First-principles data

| formula | space group | functional | remark | relative energy E_rel (reference: R3̄m structure) [meV per atom] |
|---|---|---|---|---|
| hexagonal CdCl₂Mg | P6₃/mmc, #194 | vdW-DF-C09 | - | 0.22 |
| tetragonal Fe₃Ni | P4/mmm, #123 | RPA@PBEsol | doubtful: it includes the strain energy of another functional's geometry | 20.47 |
| NiTe2 | Cmcm | DFT-r2SCAN | doubtful: it includes the strain energy of another functional's geometry | 33.65 |
| hexagonal Ag₃Sr | P6₃/mmc, #194 | r²SCAN+SOC | - | -18.19 |
| hexagonal Co₃Mn | P6₃/mmc, #194 | WC | doubtful: it includes the strain energy of another functional's geometry | 3.97 |
| orthorhombic Cs₂O | Pnnm, #58 | DFT-PBEsol | - | 67.55 |
| cubic InSr | Pm3̄m, #221 | RPA@r²SCAN | - | -107.0 |
| cubic S₂Se | Pa3̄, #205 | DFT (LDA) | doubtful: it includes the strain energy of another functional's geometry | 206.4 |